DFT results

[r²SCAN] TiVW₂ (Fm3̄m): ΔH_f = 0.04 eV per atom